Simulation summary

| compound | space group | system | theory | remark | surface energy [J/m2] |
|---|---|---|---|---|---|
| Al2AsSb | R3m | (11-20) surface, 4.2 Å film | PBEsol | doubtful: it includes the strain energy of another functional's geometry | 0.6 |
| HgS4Zn3(0 1 0) surface | Cm | film thickness 9.6 Å | PBEsol | - | 0.4 |
| AlAs3Ga3P(11-20) surface | R3m | film thickness 6.0 Å | PET-MAD-S 1.6+D3(BJ) (machine-learned potential) | - | 0.9 |
| AuCuIn(0 0 1) surface | Cmcm | film thickness 11.3 Å | PBE | - | 0.8 |
| BaCsI3(0 1 0) surface | Pnma | film thickness 10.5 Å | WC | - | 0.2 |
| Al2LiRh(1 1 0) surface | Fm-3m | film thickness 10.6 Å | r2SCAN | doubtful: it includes the strain energy of another functional's geometry | 1.5 |
| AsFe2(0 0 1) surface | P4/nmm | film thickness 17.3 Å | r2SCAN | doubtful: it includes the strain energy of another functional's geometry | 0.5 |
| CoFe(0 0 1) surface | P2/c | film thickness 5.7 Å | MEAM (force field) | - | 2.4 |